Calculated properties

gaseous Ru(NH2), name: amidoruthenium by ωB97M-V//ωB97X-D3(BJ) (remark: not checked against measurements; a ground state's spin is unsure; spin-contaminated) => adiabatic electron affinity EA_ad 0.73 eV, first VDE of the corresponding monoanion 0.76 eV
gaseous CrO2H, name: hydridodioxochromium by ωB97M-V//ωB97X-D3(BJ) (remark: not checked against measurements) => adiabatic electron affinity EA_ad 3.19 eV
gaseous B(SMe)3, name: tris(methanethiolato)borane by ωB97M-V//ωB97X-D3(BJ) (remark: not checked against measurements; the ion is at best metastable) => adiabatic electron affinity EA_ad -0.37 eV, first VDE of the corresponding monoanion 0.76 eV
gaseous TiCpCl, name: chloro(cyclopentadienyl)titanium by CCSD(T)//ωB97X-D3(BJ) (remark: not checked against measurements; a ground state's spin is unsure) => adiabatic electron affinity EA_ad 0.55 eV, first VDE of the corresponding monoanion 0.59 eV